First-principles data

LaSc3Te6(131) surface (space group C2/m, monoclinic) by r²SCAN → E_surf 0.36 J/m²
SrCo2Al9(20-21) surface (space group P6/mmm, hexagonal), without spin polarization by r²SCAN → E_surf 1.41 J/m²
GaSn7(331) surface (space group P-43m, cubic) by r²SCAN → E_surf 0.70 J/m²
FeAsSe (space group P21/c), (11-1) surface, no spin by r²SCAN → E_surf 1.22 J/m²